| Formula | Case | Functional | Closest bonding distance of adsorbate Pd to surface Cu [Å] | Closest bonding distance of adsorbate O to surface Cu [Å] | Closest bonding distance of adsorbate C to surface Cu [Å] | Largest change in C–O bond distance upon adsorption [Å] | Largest change in Pd–O bond distance upon adsorption [Å] | Maximum adsorption-induced C–C bond length change [Å] |
|---|---|---|---|---|---|---|---|---|
| bis(hexafluoroacetylacetonato)palladium adsorbed on bare Cu(111) | adsorbed without dissociation, 0.67/nm² | r²SCAN+rVV10 | 2.80 | 2.06 | 2.09 | 0.114 | 0.088 | 0.053 |